First-principles data

Q: What does rSCAN give for WMn2Ge in P4/mmm?
A: The heat of formation is 0.15 eV/atom.

Q: What does SevenNet-l3i5 (machine-learned potential) give for HfTiRhCu3 in P4mm?
A: The heat of formation is -0.35 eV/atom.